Simulation summary

| formula | symmetry | functional | result |
|---|---|---|---|
| Mn3Nb(PO4)4 | P1 | r2SCAN+U | electron density of states mass 9.6 m_e; effective density of conduction states at 300 K 7.5e+20 per cm³; distance to the next conduction band of its spin 0.56 eV; hole density of states mass 17 m_e; effective density of valence states at 300 K 1.7e+21 per cm³; distance to the next valence band of its spin 0.44 eV |
| CsCd2MnI8 | P-1 | r2SCAN+U+rVV10 | other spins edge below the valence band top 0.09 eV; other spins edge above the conduction band bottom 2.48 eV |
| La2Ir4GaGe3 | P-4m2 | DFT-r2SCAN | resistivity times mean free path along worst axis 29.1 ×10⁻¹⁶ Ω m² |
| Ti2Ni9Si | P4/mmm | DFT-r2SCAN | interband ε2 (3 eV) 18; interband ε2 (5 eV) 8.3 |
| Ba2PdSb2 | C2/m | r2SCAN+rVV10 | elastic constant (C11) 75.3 GPa; elastic constant (C12) 26.7 GPa; elastic constant (C13) 27.6 GPa; elastic constant (C22) 73.5 GPa; elastic constant (C23) 32.7 GPa; elastic constant (C33) 71.7 GPa |
| Hf2PdPt5 | Pbam | DFT-r2SCAN | states at Fermi level with spin-orbit coupling 0.06 per eV per atom |
| Ti4MnCo3 | P4/mmm | DFT-r2SCAN | interband ε2 (0.5 eV) 40; interband ε2 (0.75 eV) 21; interband ε2 (1 eV) 14; interband ε2 (1.25 eV) 17; interband ε2 (1.5 eV) 22; interband ε2 (2 eV) 25 |
| CaPdAg4 | F-43m | DFT-r2SCAN | mean Bader basin volume (Ca) 13.7 Å³; mean Bader basin volume (Pd) 24.1 Å³; mean Bader basin volume (Ag) 19.3 Å³ |